With DFT (LDA), we obtain for BaSbAs (space group No. 38) (under 1.5 GPa) (remark: doubtful) a mean density of states in a window of roughly ±0.2 eV centred on EF of 0.303 states/eV per atom.

In experiments on InPO4 (Cmcm), the refractive index is 1.623 (orthorhombic, greatest principal value). With DFT-r2SCAN, we obtain for CrVO4-type indium phosphate (space group No. 63) a lowest optical phonon frequency at Γ (imaginary shown as negative) of 80.41 cm-1, a mean high-frequency relative permittivity of 3.086 and a directionally averaged long-wavelength refractive index of 1.757.